Computed values

Crystal & Case & Theory & Remark & Oxygen-17 quadrupolar coupling C_Q [MHz] & Quadrupole asymmetry parameter η \\
\hline
reduced-density amorphous InGaZnO$_{4}$ (ρ = 5.24 g cm⁻³) & O atom (bonded to 1 In and 2 Zn at 1.89 to 2.07 Å), undefected host, quenched structure no. 4 & r²SCAN & such values missed their lab check; a learned potential made the glass & 6.03 & 0.17 \\